Calculated properties

| compound | symmetry | case | functional | result |
|---|---|---|---|---|
| Mg2GeSiN4 | Pmn21 | - | r2SCAN+rVV10 | calculated Kane energy parameter of the lowest vertical band-to-band transition 0.00 eV |
| 2H-copper scandium oxide | - | gap: HSE06, wavelength: 589, thickness: 500 | DFT (r2SCAN) | calculated Kane energy parameter of the lowest vertical band-to-band transition 1.68 eV |
| calcium copper vanadium oxide CaCuV<sub>2</sub>O<sub>7</sub> | P2/c | - | r2SCAN+U | calculated Kane energy parameter of the lowest vertical band-to-band transition 0.02 eV; calculated absorption onset relative to the band gap 0.11 eV; birefringence at a wavelength of 589 nm 0.341; optical constant n at 589 nm 2.29 |
| orthorhombic CaHfO3 | Pnma | gap: HSE06, wavelength: 589, thickness: 500 | DFT (r2SCAN) | calculated Kane energy parameter of the lowest vertical band-to-band transition 0.59 eV |
| magnesium zinc sulfide MgZnS<sub>2</sub> | Pna2<sub>1</sub> | - | DFT (r2SCAN) | calculated Kane energy parameter of the lowest vertical band-to-band transition 10.97 eV |
| Tl4As2S5 | Cm | - | DFT (r2SCAN) | calculated Kane energy parameter of the lowest vertical band-to-band transition 0.23 eV |
| Zn<sub>2</sub>SeS | P-4m2 | - | DFT (r2SCAN) | calculated Kane energy parameter of the lowest vertical band-to-band transition 7.11 eV |
| Ba3Hf2O7 | I4/mmm | gap: HSE06, wavelength: 589, thickness: 500 | DFT (r2SCAN) | calculated Kane energy parameter of the lowest vertical band-to-band transition 0.23 eV |
| copper zinc vanadium oxide Cu<sub>3</sub>ZnV<sub>4</sub>O<sub>14</sub> | P1 | gap: HSE06, wavelength: 589, thickness: 500 | r2SCAN+U | calculated Kane energy parameter of the lowest vertical band-to-band transition 0.01 eV |
| Zn3Ta2O8 | C2/c | gap: G0W0, wavelength: 589, thickness: 500 | DFT (r2SCAN) | calculated Kane energy parameter of the lowest vertical band-to-band transition 0.00 eV |
| tetragonal calcium titanate | I4/mcm | gap: HSE06, wavelength: 589, thickness: 500 | DFT (r2SCAN) | calculated Kane energy parameter of the lowest vertical band-to-band transition 0.00 eV |
| Sc3VO6 | R-3 | - | r2SCAN+U | calculated Kane energy parameter of the lowest vertical band-to-band transition 0.00 eV; calculated absorption onset relative to the band gap 0.21 eV; birefringence at a wavelength of 589 nm 0.006; optical constant n at 589 nm 2.20 |
| Mg2CdTe3 | Cc | - | DFT (r2SCAN) | calculated Kane energy parameter of the lowest vertical band-to-band transition 7.84 eV |
| scandium aluminum nitride ScAl<sub>3</sub>N<sub>4</sub> | Amm2 | - | DFT (r2SCAN) | calculated Kane energy parameter of the lowest vertical band-to-band transition 0.02 eV |
| Ca<sub>3</sub>Al<sub>2</sub>O<sub>6</sub> (tricalcium aluminate) | R-3 | - | r2SCAN+rVV10 | calculated Kane energy parameter of the lowest vertical band-to-band transition 0.01 eV |
| Hg<sub>2</sub>P<sub>3</sub>Cl | C2/c | gap: own, wavelength: 1550, thickness: 500 | DFT (r2SCAN) | calculated Kane energy parameter of the lowest vertical band-to-band transition 0.68 eV |